Simulation summary

At the r2SCAN+rVV10 level, triclinic C₄H₁₀N₄O₂ (space group P1̄, #2) (at 4 GPa) (remark: doubtful) shows a me* of 1.53 m_0.
According to PBEsol, tetragonal NaMnAsO₄ (space group I4̄, #82) has a me* of 0.41 m_0.
At the TASK level, rhombohedral PbB₂SnO₆ (space group R3̄, #148) shows a me* of 0.57 m_0.
At the mTASK level, C14H24Ge2 (space group C2/m) (remark: doubtful) shows a me* of 3.91 m_0.
At the HSE06+D3(BJ) level, orthorhombic CH₃BrClF (space group Pnma, #62) (remark: doubtful) shows a me* of 2.48 m_0.
At the rVV10 level, C24H22N2O4 (space group P-1) (at 1.5 GPa) (remark: doubtful: two programs disagree under rVV10) shows a me* of 1.53 m_0.
According to rev-vdW-DF2, tetragonal RuBi₄Br₂ (ruthenium bismuth bromide) (space group I4/m, #87) (+1% biaxial strain in the (110) plane) (remark: doubtful: the cells may differ in a second way, such as a distortion that only some of them made, so their differences needn't come from the stated change) has a me* of 0.52 m_0.
At the r2SCAN+D3(BJ) level, rhombohedral ScHI₂ (space group R3m, #160) (+1.5% shear strain between [1-100] and [0001]) (remark: doubtful: the result may have an error that comes from the set-up or the analysis) shows a me* of 1.06 m_0.
At the PBEsol level, orthorhombic magnesium aluminate (MgAl₂O₄) (space group Cmce, #64) shows a me* of 0.36 m_0.
According to rev-vdW-DF2, rhombohedral gallium(II) sulfide (GaS) (space group R3̄m, #166) has a me* of 0.18 m_0.
According to r2SCAN, monoclinic Pb₂HgS₂Cl₂ (space group C2/m, #12) (+3% biaxial strain in the (001) plane, other dimensions held) has a me* of 0.56 m_0.
According to HSE06, hexagonal InHF₂ (space group P6₃/mmc, #194) has a me* of 0.57 m_0.
At the HSE06+D3(BJ) level, monoclinic C₁₀H₂₄P₂O₄ (space group C2/m, #12) (+2% uniaxial strain along [001]) shows a me* of 1.82 m_0.
According to PBEsol, B-tantalum pentoxide (-3% uniaxial strain along [100]) has a me* of 1.34 m_0.
According to MS1, cubic KYHfTiO₆ (space group F4̄3m, #216) (at 2 GPa) has a me* of 0.53 m_0.
At the PBEsol level, defect chalcopyrite mercury gallium selenide (+1% uniaxial strain along [001]) shows a me* of 0.10 m_0.